Computed values

We ran DFT (PBEsol) on TiSi2-type titanium digermanide (-0.5% biaxial strain in the (010) plane) and found that its density of states N(E) averaged over approximately EF ± 0.2 eV is 0.355 states/eV per atom, its strain energy Es is 0.905 meV/atom and its half-trace of the in-plane stress tensor (compression negative) is -1.889 GPa.
We ran DFT-LDA on WFeNi6 [P4/mmm] and found that its total magnetic moment per atom is 0.57 μ_B/atom.